Within harmonic transition-state theory on RPBE//rev-vdW-DF2, the surface step Al(Me-amd)(CH$_3$)$_2$(ads) → Al(Me-amd)(CH$_3$)(ads) + CH$_3$(ads) on the Al/Co termination of CoAl(110) (Me-amd: N,N'-dimethylacetamidinate) is found to have a log10 k$_b$ (s⁻¹ per site, unit coverages) at 300 °C of 7.0 and a log10 of the reactive uptake coefficient per gas-surface collision at T = 300 °C of -9.3.
bond scission in Mo(NH$_3$)Br$_4$* to give MoBr$_4$* and NH$_3$* on a β-Mo$_2$N(001) slab terminated by Mo and N atoms was studied in harmonic transition-state theory on RPBE//rev-vdW-DF2 (remark: the program warned about an electronic state; no saddle was found on the path), where its log10 k$_b$ (s⁻¹ per site, unit coverages) at 300 °C equals 7.6.
the reaction Al(CH$_3$)$_3$* + ScI$_3$* → Al(CH$_3$)$_3$I* + ScI$_2$* on the Al/Sc-terminated Al$_3$Sc(111) surface was studied in harmonic transition-state theory on r2SCAN+rVV10//rev-vdW-DF2 (remark: the same calculation in rev-vdW-DF2 missed its lab check on barriers; an adsorbate has partly split; the saddle is only one stage's, and another may be higher; a lower minimum than the products' lies just after the saddle; DFT didn't follow the whole path), where its log10 k$_b$ (s⁻¹ per site, unit coverages) at 300 °C equals 13.1.
Within harmonic transition-state theory on RPBE//rev-vdW-DF2, the reaction PH* → H* + P* on Si-terminated hexagonal MoSi2(10-11) is found to have a log10 k$_b$ (s⁻¹ per site, unit coverages) at 300 °C of 6.7.
the reaction Si2H6* → SiH3SiH2* + H* on Ru(0001) precovered with 11.8 O per nm² (1.02 nm² cell) was studied in harmonic transition-state theory on optB88-vdW//rev-vdW-DF2 (remark: the same calculation in rev-vdW-DF2 missed its lab check on clean surfaces' barriers), where its log10 k$_b$ (s⁻¹ per site, unit coverages) at 300 °C equals 8.2.
*Si$_2$H$_6$ + *I → *SiH$_3$SiH$_2$ + *HI on Cu(111) was studied in harmonic transition-state theory on r2SCAN+rVV10//rev-vdW-DF2 (remark: the same calculation in rev-vdW-DF2 missed its lab check on barriers; close to its periodic image, so may depend on the cell's size; only an estimate, as no saddle converged), where its log10 k$_b$ (s⁻¹ per site, unit coverages) at 300 °C equals 11.4.
Within harmonic transition-state theory on optB88-vdW//rev-vdW-DF2, the reaction Si3H8* + Br* → SiH3SiH2SiH2* + HBr* on Si-terminated C49-TiSi2(021) (axes a < c < b) (remark: the same calculation in rev-vdW-DF2 missed its lab check on barriers) is found to have a log10 k$_b$ (s⁻¹ per site, unit coverages) at 300 °C of 10.9.
Within harmonic transition-state theory on optB88-vdW//rev-vdW-DF2, the reaction Al(CH3)2I* → Al(CH3)I* + CH3* on Mo(110) (remark: the same calculation in rev-vdW-DF2 missed its lab check on barriers; an adsorbate has partly split; a pose with a barely broken bond is lower; no saddle was found on the path; a reactant or product has no intact minimum; further bonds break past the saddle) is found to have a log10 k$_b$ (s⁻¹ per site, unit coverages) at 300 °C of -7.4.
Within harmonic transition-state theory on rev-vdW-DF2, the reaction TiCpCl3* + Al(CH3)2Cl* → TiCpCl2* + Al(CH3)2Cl2* on Al-terminated γ-TiAl(110) (remark: this method missed its lab check on barriers; the program warned about an electronic state; only an estimate, as no saddle converged; further bonds break past the saddle) is found to have a log10 k$_b$ (s⁻¹ per site, unit coverages) at 300 °C of 2.9.
Within harmonic transition-state theory on r2SCAN+rVV10//rev-vdW-DF2, the reaction of Al(CH$_3$CH(CH$_2$)CH$_3$)2* with CuI* to form Al(CH$_3$CH(CH$_2$)CH$_3$)2I* and Cu* on aluminum-terminated θ-CuAl$_2$(001) (remark: the same calculation in rev-vdW-DF2 missed its lab check on barriers; the surface itself rearranges; the barrier may be too low, as DFT didn't follow the whole path) is found to have a log10 k$_b$ (s⁻¹ per site, unit coverages) at 300 °C of 3.4.
Within harmonic transition-state theory on RPBE//rev-vdW-DF2, the surface reaction Al(CH$_3$CH(CH$_2$)CH$_3$)2(acac)(ads) → Al(CH$_3$CH(CH$_2$)CH$_3$)2(ads) + acac(ads) on Al/Rh-terminated RhAl(110) (acac: acetylacetonate) (remark: the barrier may be too low, as DFT didn't follow the whole path; DFT didn't follow the whole path) is found to have a log10 k$_b$ (s⁻¹ per site, unit coverages) at 300 °C of 12.6 and a log10 of the reactive uptake coefficient per gas-surface collision at T = 300 °C of -18.4.
Within harmonic transition-state theory on optB88-vdW//rev-vdW-DF2, the reaction TiCp2* + H* → Ti(Cp)* + CpH* on Al-terminated Al3Ti(110) (remark: the same calculation in rev-vdW-DF2 missed its lab check on barriers; a lower path, on which other bonds change too, may exist; the barrier may be far too high, as the path may not begin at the reactant's lowest pose; the path may not begin at the reactant's pose; DFT didn't follow the whole path) is found to have a log10 k$_b$ (s⁻¹ per site, unit coverages) at 300 °C of 3.5.
Within harmonic transition-state theory on RPBE//rev-vdW-DF2, the decomposition of surface-bound Ta(CH$_3$)$_3$Cl$_2$ to surface-bound Ta(CH$_3$)$_2$Cl$_2$ and CH$_3$ on silicon-terminated TaSi$_2$(10$\bar{1}$2) (remark: the surface itself rearranges) is found to have a log10 k$_b$ (s⁻¹ per site, unit coverages) at 300 °C of -1.2.
*NH$_3$ + *O → *NH$_2$ + *OH on Rh(111) was studied in harmonic transition-state theory on rev-vdW-DF2 (remark: this method missed its lab check on barriers), where its log10 k$_b$ (s⁻¹ per site, unit coverages) at 300 °C equals 7.9.
the decomposition of Nb(N(CH$_3$)$_2$)5* to Nb(N(CH$_3$)$_2$)4* and N(CH$_3$)$_2$* on the silicon-terminated (10$\bar{1}$2) surface of NbSi$_2$ was studied in harmonic transition-state theory on RPBE//rev-vdW-DF2 (remark: an earlier saddle may be higher), where its log10 k$_b$ (s⁻¹ per site, unit coverages) at 300 °C equals -5.3 and its log10 of the reactive uptake coefficient per gas-surface collision at T = 300 °C equals -22.2.
Within harmonic transition-state theory on RPBE//rev-vdW-DF2, the reaction cyclo[CH(Si)CHCHCHCH]* → (Cp)* + Si* on Ni-terminated δ-Ni2Si(100) (axes b < a < c) (remark: the surface itself rearranges) is found to have a log10 k$_b$ (s⁻¹ per site, unit coverages) at 300 °C of 8.7.
Within harmonic transition-state theory on r2SCAN+rVV10//rev-vdW-DF2, the reaction Ta(HBr)(NH2)Br2* → Ta(NH2)Br2* + HBr* on N-terminated ε-TaN(10-11) (remark: the same calculation in rev-vdW-DF2 missed its lab check on barriers; only an estimate, as no saddle converged) is found to have a log10 k$_b$ (s⁻¹ per site, unit coverages) at 300 °C of 7.2.
dissociation of adsorbed SiClI$_2$ into adsorbed SiI$_2$ and an adsorbed Cl atom on Si-terminated MnP-type RhSi(011) (axes b < a < c) was studied in harmonic transition-state theory on RPBE//rev-vdW-DF2 (remark: a reactant or product has no intact minimum), where its log10 k$_b$ (s⁻¹ per site, unit coverages) at 300 °C equals 5.8.
NH* + O* → OH* + N* on an Si-terminated tetragonal-phase WSi$_2$(112) slab was studied in harmonic transition-state theory on optB88-vdW//rev-vdW-DF2 (remark: the same calculation in rev-vdW-DF2 missed its lab check on barriers), where its log10 k$_b$ (s⁻¹ per site, unit coverages) at 300 °C equals 7.0.
Within harmonic transition-state theory on r2SCAN+rVV10//rev-vdW-DF2, dissociation of adsorbed CO into adsorbed C and O atoms on the Co/Si-terminated CoSi(100) surface (remark: the same calculation in rev-vdW-DF2 missed its lab check on barriers; the surface itself rearranges; the energy of spin polarization is rev-vdW-DF2's; the slab's lower magnetic state isn't used) is found to have a log10 k$_b$ (s⁻¹ per site, unit coverages) at 300 °C of 1.8.
O* + NH$_3$* → OH* + NH$_2$* on Si-terminated NiSi$_2$(111) was studied in harmonic transition-state theory on RPBE//rev-vdW-DF2 (remark: no saddle, as the path falls straight to the products), where its log10 k$_b$ (s⁻¹ per site, unit coverages) at 300 °C equals 3.3.
Within harmonic transition-state theory on r2SCAN+rVV10//rev-vdW-DF2, Al(CH$_3$CH(CH$_2$)CH$_3$)2Cl* → Al(CH$_3$CH(CH$_2$)CH$_3$)Cl* + CH$_3$CH(CH$_2$)CH$_3$* on the Al-terminated Al$_3$Ta(110) surface (remark: the same calculation in rev-vdW-DF2 missed its lab check on barriers) is found to have a log10 k$_b$ (s⁻¹ per site, unit coverages) at 300 °C of 12.4 and a log10 of the reactive uptake coefficient per gas-surface collision at T = 300 °C of 0.0.
the reaction BC* → B* + C* on Si-terminated IrSi(011) (axes b < a < c) was studied in harmonic transition-state theory on optB88-vdW//rev-vdW-DF2 (remark: the same calculation in rev-vdW-DF2 missed its lab check on barriers), where its log10 k$_b$ (s⁻¹ per site, unit coverages) at 300 °C equals 7.8.
Within harmonic transition-state theory on r2SCAN+rVV10//rev-vdW-DF2, *Ir(C$_2$H$_5$)(CO)$_3$ + *H → *Ir(CO)$_3$ + *C$_2$H$_6$ on Ir(111) (remark: the same calculation in rev-vdW-DF2 missed its lab check on barriers; the barrier may be far too high, as the path may not begin at the reactant's lowest pose; only an estimate, as no saddle converged) is found to have a log10 k$_b$ (s⁻¹ per site, unit coverages) at 300 °C of 3.1.
the reaction SiCl3OC(CH3)(CHC(CH3)(O))* → SiCl2OC(CH3)(CHC(CH3)(O))* + Cl* on Ni/Si-terminated NiSi(111) was studied in harmonic transition-state theory on RPBE//rev-vdW-DF2 (remark: the surface itself rearranges; the saddle is mainly another motion than the bond's breaking), where its log10 k$_b$ (s⁻¹ per site, unit coverages) at 300 °C equals -5.9.
the reaction Ir(C2H4)2(Cp)* → Ir(cyclo[CCHCHCHCH])(C2H4)2* + H* on Al/Ir-terminated IrAl(110) was studied in harmonic transition-state theory on RPBE//rev-vdW-DF2, where its log10 k$_b$ (s⁻¹ per site, unit coverages) at 300 °C equals 3.3 and its log10 of the reactive uptake coefficient per gas-surface collision at T = 300 °C equals -10.8.
Within harmonic transition-state theory on optB88-vdW//rev-vdW-DF2, the reaction SiClI2* → SiI2* + Cl* on Si-terminated PtSi(011) (axes b < a < c) (remark: the same calculation in rev-vdW-DF2 missed its lab check on barriers; an earlier saddle may be higher; further bonds break past the saddle) is found to have a log10 k$_b$ (s⁻¹ per site, unit coverages) at 300 °C of 10.7.
Within harmonic transition-state theory on RPBE//rev-vdW-DF2, the reaction Si2H6* → 2 SiH3* on Si-terminated CoSi2(111) precovered with 16.1 Si per nm² (surface cell area 1.12 nm²) is found to have a log10 k$_b$ (s⁻¹ per site, unit coverages) at 300 °C of -8.3 and a log10 of the reactive uptake coefficient per gas-surface collision at T = 300 °C of -16.2.